First-principles data

formula	space group	system	theory	remark	result
tantalum disilicide	No. 180	C interstitial ($\mathrm{C_{i}}$), under 1 bar each of CH4 and H2, if no compound forms	PBEsol on rescaled r2SCAN geometries	not checked against measurements	log10 of the solubility in C atoms per host atom (100 °C) -54.2; log10 of the solubility in C atoms per host atom (400 °C) -27.9; log10 of the solubility in C atoms per host atom (800 °C) -15.4
rutile TiO2	P42/mnm	Os on Ti's site, charge +1, spin 3/2, about D2h symmetry, nucleus: Ti with 6 O at 1.89 to 2.01 Å, 3.02 Å from the atom with the most spin, mean of 2 alike	r2SCAN on HSE06 geometries	-	net spin on the atom (in its Voronoi cell) 0.012 electrons
SiH$_{2}$I$_{2}$(ads) → SiHI$_{2}$(ads) + H(ads) on NbSi$_{2}$(10$\bar{1}$2) (Si termination, I precoverage 5.2 nm⁻²)	-	1.53 nm² cell	RPBE//rev-vdW-DF2	the surface itself rearranges; the reactant is unbound in this method, so this means little	activation barrier from the adsorbed reactant 0.96 eV
α-cristobalite SiO2(101) with 4.9 single silanols per nm²	-	reaction Zn-O-H* + ZnEt2 → Zn-O-ZnEt* + C2H6 (next cycle's ligand exchange; following O-H* + ZnMe2 → O-ZnMe* + CH4 and then O-ZnMe* + H2O → O-Zn(OH)* + CH4; the grafted Zn is bonded to one O and one OH of the surface), 1.63 nm² cell	r2SCAN+rVV10	not checked against measurements; the reference surface relaxed to a lower form	adsorption energy before reaction (negative if bound) -0.76 eV; reaction energy (from the separated reactants to the separated products) -1.14 eV; reaction energy (from the separated reactants to the adsorbed products, before desorption) -1.22 eV; desorption energy of the gaseous product 0.09 eV
B4 zinc oxide	-	Ru replacing Zn (RuZn), net spin 0 μB at charge +2 and 1 μB at charge +1, in a metastable form at charge +1	DD-r2SCAN + one-dimensional multiphonon theory with HSE06 coupling	a lower electronic state was found; the carrier changes its orbital on the way; from an extrapolated curve; other routes probably dominate; such values missed their lab check badly, and real capture can be far faster	direct multiphonon capture cross-section at 300 K (electron capture at charge +2) 8.9e-15 cm²
hydroxylated m-HfO$_{2}$($\bar{1}$11) termination (per nm²: 2.3 terminal OH, 2.3 μ-OH, 2.3 H$_{2}$O)	-	surface Hf atom (bonded to 6 O, and to N of the adsorbate; 1.9 Å below the adsorbate-free surface's top heavy atom) beside the adsorbed product of the step O-H* + SiH(NMe2)3 → O-SiH(NMe2)2* + HNMe2, coverage 0.76 per nm²	HSE06 ΔSCF on r2SCAN+rVV10 geometries	its lab check passed, but had no case like this; the product may have lower forms; less sure for a transition metal in a compound	core-level Hf 4f7/2 binding-energy shift (relative to the substrate's own line) 0.22 eV
Ti substituting for Si at the (103)[010] symmetric tilt grain boundary in C11b MoSi2	-	one solute atom per 0.99 nm²	RPBE	not checked against measurements	segregation energy from a substitutional site in bulk MoSi2 (negative if bound) (most stable site) -1.36 eV
Ge(100)-(2×1):H,SH with one of each on every dimer and all SH along the same edge of the row	-	O atom (in ClMoO2; bonded to Mo; one of 2 alike) of the adsorbed product of the step S-H* + MoO2Cl2 → S-MoO2Cl* + HCl, coverage 0.78 per nm²	r2SCAN on r2SCAN+rVV10 geometries	the product may have lower forms; less sure, as electrons probably drifted into a level that the hole pulls down	Bader charge of O (with the core hole, counting its charge) -0.61 e; adsorbate's gain of Bader electrons with the core hole (which overstates the charge transfer) 0.52
host oxygen atom close to the amorphous Al$_{2}$O$_{3}$/SnO(001) interface	-	6.0 Å into the amorphous Al2O3 from interface 1, total charge +1, reaction: O-H → H on another O, sought towards the channel's middle	HISS	one path at one site in one model; not checked against measurements	forward barrier 0.74 eV
amorphous In-Ga mixed oxide with a molar In-to-Ga ratio of 1:1	-	Ga atom (bonded to 4 O at 1.79 to 1.91 Å), defect-free, quenched sample 7	r2SCAN	such values missed their lab check; a learned potential made the glass	quadrupole coupling C_Q of ⁷¹Ga 20.8 MHz; field-gradient asymmetry η 0.75
P_W substitutional defect in amorphous W$_{36}$Si$_{14}$N$_{50}$	-	mean over sites	RPBE on r2SCAN geometries	not checked against measurements; a learned potential made the glass; some hops don't start from their lowest state; only 2 sites gave a value; sites were chosen for an easy hop of the host's atom	binding energy to a neighbouring W vacancy (positive if they attract) 0.69 eV; activation energy of the vacancy hop relative to W's own (barrier difference less binding) -1.09 eV
ruthenium monosilicide	No. 221	in tension along [221], other stresses relaxed	r2SCAN	past the first instability in r2SCAN	volume change (at 7.5% tensile strain) 3.0 %; volume change (at 10% tensile strain) 4.1 %; volume change (at 12.5% tensile strain) 5.3 %; volume change (at 15% tensile strain) 6.4 %; volume change (at 17.5% tensile strain) 7.5 %; volume change (at 20% tensile strain) 8.6 %